{"formula": "Mn-doped 3C-SiC (F-43m) with 3.12% of the C sites substituted (1.5×10²¹ cm⁻³)", "case": "periodic charge-neutral dopants, lattice of the undoped crystal from r2SCAN, site point group m, no spin-orbit coupling", "xc": "HSE06 on r2SCAN geometries", "remark": "not checked against measurements; another form is close in energy, and other methods may prefer it", "shift on doping of the fourth-lowest level into which the conduction band edge splits (minority spin) [eV]": 0.367, "spectral weight of the fourth-lowest level into which the conduction band edge splits (minority spin) [%]": 22, "shift on doping of the fifth-lowest level into which the conduction band edge splits (minority spin) [eV]": 0.427, "spectral weight of the fifth-lowest level into which the conduction band edge splits (minority spin) [%]": 22}
{"formula": "4H-SiC:Mn (P63mc, [Mn] = 3.0×10²¹ cm⁻³, 6.25% of C sites)", "case": "neutral dopants in a periodic supercell, hexagonal site with 4 Si neighbours, lattice fixed at the undoped host's r2SCAN values, site symmetry m, without spin-orbit coupling", "xc": "LAK on r2SCAN geometries", "remark": "not checked against measurements; another form is close in energy, and other methods may prefer it; the conduction band edge is ill-defined", "shift on doping of the fourth-lowest level into which the conduction band edge splits (minority spin) [eV]": 0.414, "spectral weight of the fourth-lowest level into which the conduction band edge splits (minority spin) [%]": 8}
{"formula": "S-substituted 4H-SiC (P63mc, dopant concentration 7.6×10²⁰ cm⁻³, 1.56% of Si positions)", "case": "neutral dopants in a periodic supercell, hexagonal site with 4 C neighbours, lattice fixed at the undoped host's r2SCAN values, site symmetry m, without spin-orbit coupling", "xc": "HSE06 on r2SCAN geometries", "remark": "not checked against measurements; another form is close in energy, and other methods may prefer it", "shift upon doping of the 4th-lowest conduction-band-edge sublevel [eV]": 0.318, "spectral-weight fraction of the fourth-lowest CBM-derived level [%]": 7}
{"formula": "4H-SiC (P63mc) with Se on 6.25% of the C sites (3.0×10²¹ cm⁻³)", "case": "periodic array of neutral dopants, site beside 4 Si (hexagonal), at the undoped r2SCAN lattice, site symmetry 3m, no spin-orbit coupling", "xc": "LAK on r2SCAN geometries", "remark": "not checked against measurements; the structure may be peculiar to so small a cell; another form is close in energy, and other methods may prefer it; the conduction band edge is ill-defined", "shift upon doping of the 4th-lowest conduction-band-edge sublevel [eV]": 0.341, "spectral-weight fraction of the fourth-lowest CBM-derived level [%]": 26}